{"compound": "hexagonal NiBaO₃(11-20) surface", "space_group": "P6₃mc, #186", "system": "11.2 Å thick", "method": "DFT (PBEsol)", "CBM depth below vacuum [eV]": 4.08}
{"compound": "monoclinic Zn₆S₅Se(1 0 0) surface", "space_group": "C2, #5", "system": "5.7 Å thick", "method": "DFT-LDA", "CBM depth below vacuum [eV]": 3.80}
{"compound": "rhombohedral Zn₃Hg₂Se₃Te₂(11-20) surface", "space_group": "R3m, #160", "system": "4.2 Å thick", "method": "DFT (r2SCAN)", "CBM depth below vacuum [eV]": 3.62}
{"compound": "plattnerite (PbO₂)", "system": "(0 0 1) face, 8.5 Å thick", "method": "hybrid DFT (HSE06)", "CBM depth below vacuum [eV]": 6.63}